Calculated properties

Al4PAs2Sb (Pmm2), neutral Sb-site vacancy (VSb), 32-atom cell, from the pure elements by MACE-MPA-0+D3(BJ) (machine-learned potential) -> defect formation energy 2.56 eV
Mo3TaN4 (P-6m2) by DFT-r2SCAN -> formation energy per atom -0.69 eV per atom
Ti4Ge3Si5 (C2), Sb substitutional on Ge (SbGe) (site 2 of 3), 1 in 9 by DFT-r2SCAN -> energy of substitution 0.73 eV
HfZr2Se6 (R-3), sheet, 2 layers by r2SCAN+D3(BJ) -> CBM depth below vacuum 5.13 eV
Au2K6Si3Ge5 (Pm) by WC (remark: doubtful: it includes the strain energy of another functional's geometry) -> formation energy per atom -0.22 eV per atom
CuPt-ordered AlGaAs2, (11-20)-oriented surface, 10.2 Å film by DFT-PBEsol -> CBM depth below vacuum 4.39 eV
Cd3F2BrCl3 (Fmm2) by HSE06@PBE -> calculated bandgap 3.72 eV
Al4Ga4P5As3 (P1), neutral P-on-Al antisite (PAl) (site 4 of 4), 32-atom cell by DFT-PBE -> average outward breathing displacement of the defect's nearest neighbours 0.012 angstrom, maximum host-atom displacement 0.064 angstrom
Ru2NbTi (P4/mmm), (110)-oriented surface, 4.3 Å film by DFT (LDA) (remark: doubtful: it includes the strain energy of another functional's geometry) -> specific surface energy 2.55 J m⁻²
Co3Si (P63/mmc), (0001)-oriented surface, 7.9 Å film by DFT-PBEsol -> net magnetic moment μ 0.88 μ_B/atom
BiScSb2Te6, free-standing 2D crystal by DFT-PBEsol -> calculated largest energy gap near the Fermi level 0.835 eV, calculated gap between the highest occupied and lowest unoccupied levels 0.835 eV
Mg3FeF8 (Cmmm), neutral F vacancy (site 3 of 3), 24-atom cell, from the pure elements by PW91 (remark: doubtful: it includes the strain energy of another functional's geometry) -> defect formation energy 5.73 eV